Calculated properties

| formula | case | theory | remark | segregation energy from its most stable site in bulk Ir (negative if bound) [eV] |
|---|---|---|---|---|
| Ti diffusion along the Σ5 (001) twist grain boundary in fcc Ir | - | DFT-PBEsol | the same calculation in r2SCAN missed its lab check | -0.18 |
| lateral Si diffusion within the coincidence-lattice interface of Ir(111) on Ti-terminated TiN(111) | commensurate 16:13 interface supercell, rotated 13.9°, TiN strained 0.8%/0.8% | RPBE | the same calculation in r2SCAN missed its lab check; an idealized interface; metastable, as the host can rebuild around the defect | -0.09 |